Calculated properties

crystal; space group; method; remark; result
Ba6In2O; P2_1/c, No. 14; r²SCAN; "without scattering by electrons or spins; metallic, and in good metals electrons carry most of the heat; the lattice part leaves out scattering by electrons, so may be too high"; "r2SCAN-BTE κl ∥ a at 300 K 0.37 W/(m K); lattice contribution to the thermal conductivity along b at 300 K (Boltzmann transport, r2SCAN meta-GGA) 0.34 W/(m K); r2SCAN BTE lattice thermal conductivity along c at 300 K 0.34 W/(m K); isotope-pure κph at T = 300 K, averaged over directions (BTE, r2SCAN) 0.35 W/(m K); κL along the highest-κ direction at 300 K (r2SCAN, BTE) 0.37 W/(m K)"
wurtsalt ZnZrN2; -; r²SCAN; -; "r2SCAN-BTE κl ∥ a at 300 K 8.24 W/(m K); lattice contribution to the thermal conductivity along b at 300 K (Boltzmann transport, r2SCAN meta-GGA) 8.24 W/(m K); r2SCAN BTE lattice thermal conductivity along c at 300 K 7.34 W/(m K); MFP below which phonons contribute 50% of κ_lat at 300 K (r²SCAN, BTE) 21.0 nm; isotope-pure κph at T = 300 K, averaged over directions (BTE, r2SCAN) 8.12 W/(m K); 4ph scattering rate Γ_4ph normalised by the total rate for heat-carrying modes at 300 K (BTE with r2SCAN force constants) 10.0 %"